Computed values

| Compound | Case | Theory | Remark | Arrhenius activation energy of the reaction from the adsorbed state (400 °C) [eV] | Log10 of the rate constant of the reaction from the adsorbed state in s⁻¹ (400 °C) | Log10 of the reverse rate constant in s⁻¹ (400 °C) | Arrhenius activation energy of desorption of the gaseous product (400 °C) [eV] | Log10 of the rate constant of desorption of the gaseous product in s⁻¹ (400 °C) | Log10 of the reaction probability per collision (400 °C) |
|---|---|---|---|---|---|---|---|---|---|
| methylated amorphous SiO2 (a model of SiOCH), with 2.8 Si-CH3 and 1.4 OH per nm² | reaction O-H* + Si2Cl6 → O-Si(SiCl3)Cl2* + HCl at a full inhibitor layer of (dimethylamino)trimethylsilane (bound by SiMe3(NMe2) + H* → SiC3H9* + C2H7N; 0.7 per nm²), 1.45 nm² cell, gas at 10 Pa | transition-state theory on optB88-vdW//r2SCAN+rVV10 | not checked against measurements; one patch of a glass that a learned potential made; the slab may have a lower form; with estimated vibrations | 1.35 | 1.5 | 1.8 | 0.27 | 12.4 | -11.1 |